When trigonal calcium manganese telluride CaMnTe2 in P-3m1 is calculated with r²SCAN+rVV10, the average Bader charge of Ca is 1.44 e, the average Bader charge of Mn is 1.03 e and the average Bader charge of Te is -1.24 e. When tetragonal ClCs2HfI5 in I4mm is calculated with r²SCAN+rVV10, the average Bader charge of Cs is 0.85 e, the average Bader charge of Hf is 2.18 e, the average Bader charge of I is -0.63 e and the average Bader charge of Cl is -0.70 e. When monoclinic calcium manganese fluoride CaMnF5 in P2_1/c is calculated with r²SCAN+U, the average Bader charge of Ca is 1.72 e, the average Bader charge of Mn is 2.06 e and the average Bader charge of F is -0.76 e. When monoclinic rubidium mercury bromide Rb4HgBr7 in C2/m is calculated with r²SCAN+rVV10, the average Bader charge of Rb is 0.85 e, the average Bader charge of Hg is 0.70 e and the average Bader charge of Br is -0.59 e. We ran r²SCAN+rVV10 on tetragonal cesium gadolinium bismuth sulfide Cs2Gd2Bi2S in I4/mmm and found that its average Bader charge of Cs is 0.70 e, its average Bader charge of Gd is 1.61 e, its average Bader charge of Bi is -1.59 e and its average Bader charge of S is -1.43 e. When AlZr4S8 in F-43m is calculated with r2SCAN, the average Bader charge of Al is 2.32 e, the average Bader charge of Zr is 2.00 e and the average Bader charge of S is -1.29 e. When orthorhombic strontium platinum hydride Sr2PtH6 in Cmce is calculated with r2SCAN, the average Bader charge of Sr is 1.52 e, the average Bader charge of Pt is -0.37 e and the average Bader charge of H is -0.45 e. We ran r2SCAN on monoclinic calcium platinum silicide CaPtSi in P2_1/c and found that its average Bader charge of Ca is 1.42 e, its average Bader charge of Pt is -1.81 e and its average Bader charge of Si is 0.40 e. When tetragonal Au-Zr-Ga compound Au2ZrGa in I4/mmm is calculated with r2SCAN, the average Bader charge of Au is -0.92 e, the average Bader charge of Zr is 1.74 e and the average Bader charge of Ga is 0.11 e. When cubic At6Cs2NaY in Fm-3m is calculated with r²SCAN+rVV10, the average Bader charge of Cs is 0.85 e, the average Bader charge of Na is 0.85 e, the average Bader charge of Y is 1.90 e and the average Bader charge of At is -0.74 e. We ran r²SCAN+rVV10 on K2AgIrCl6 in R-3 and found that its average Bader charge of K is 0.87 e, its average Bader charge of Ag is 0.68 e, its average Bader charge of Ir is 1.03 e and its average Bader charge of Cl is -0.58 e. We ran r2SCAN on monoclinic cobalt phosphide Co2P in Pm and found that its average Bader charge of Co is 0.25 e and its average Bader charge of P is -0.51 e. We ran r2SCAN on tetragonal Mo-Rh-Zn compound Mo4Rh5Zn in P4/mmm and found that its average Bader charge of Mo is 0.72 e, its average Bader charge of Rh is -0.64 e and its average Bader charge of Zn is 0.36 e. When Sr3CaRu2O9 in P21/c is calculated with r2SCAN, the average Bader charge of Sr is 1.63 e, the average Bader charge of Ca is 1.55 e, the average Bader charge of Ru is 2.11 e and the average Bader charge of O is -1.18 e. We ran r2SCAN on trigonal strontium tantalum oxide Sr4Ta2O9 in P-3c1 and found that its average Bader charge of Sr is 1.61 e, its average Bader charge of Ta is 2.96 e and its average Bader charge of O is -1.37 e. We ran r²SCAN+rVV10 on monoclinic barium mercury bismuth phosphide Ba2HgBiP in P2_1/m and found that its average Bader charge of Ba is 1.34 e, its average Bader charge of Hg is -0.37 e, its average Bader charge of Bi is -0.92 e and its average Bader charge of P is -1.39 e.